Computed values

r²SCAN+rVV10//rev-vdW-DF2 gives the reaction CH2* → CH* + H* on Si-terminated ZrSi2(021) (axes c < a < b) (remark: not checked against measurements) an energy change of the surface reaction, each species adsorbed on its own of -0.44 eV. rev-vdW-DF2 on r²SCAN+rVV10 geometries gives the reaction Si-F + HF → Si-F + HF of one molecule with one Si-F bond in fluorinated silicate glass (SiOF) containing 7 at.% F (Si$_{36}$F$_{8}$O$_{68}$ cell) (scissile bond 1.59 Å, one site picked for low product energy, Si reaction center bound to 1 F and 3 O, departing F bound to 1 Si) (remark: barely checked against measurements; the glass is a bond-switching model; probably about 0.2 eV too low, to judge by coupled cluster on molecules) a ΔE‡ (relative to the separated gas molecule and glass) of 1.16 eV and an E$_{act}$ with respect to the molecule's most favorable state next to the bond of 1.49 eV. rev-vdW-DF2 gives adsorbed Rh(CO)$_{2}$ on Al/Rh-terminated RhAl(110) a net Bader charge of the adsorbate of -1.17 e, a work function change upon adsorption at one adsorbate per 1.01 nm² of 0.32 eV and a top harmonic vibrational frequency of the adsorbed species of 1851 cm-1. RPBE ΔSCF on r²SCAN+rVV10 geometries gives an Al atom (bonded to 3 C, and to 2 Ru and Al of the surface) of intact adsorbed AlEt3 on clean RuAl(110) (adsorbed at an areal density of 1.00/nm²) (remark: not checked against measurements) a core-level Al 2p3/2 binding-energy shift (relative to Al bonded to 3 C in gaseous AlEt3, after adding the adsorbate-free surface's work function) of -1.95 eV.